formula  case  theory  remark  core-level W 4f7/2 binding energy (from the Fermi level, calibrated to one measured line) [eV]  core-level W 4f7/2 binding-energy shift (relative to the substrate's own line) [eV]
pristine W(110)  surface W atom (bonded to 10 W, and to N of the adsorbate; 0.1 Å above the adsorbate-free surface's top heavy atom) beside reacted SiMe3(NHSiMe3) (split into C5H16NSi2 (on W) and CH3 (on W)), surface coverage 0.88 nm⁻²  RPBE ΔSCF on r2SCAN+rVV10 geometries  its lab check passed, but had no case like this; other products may be lower  31.31  -0.08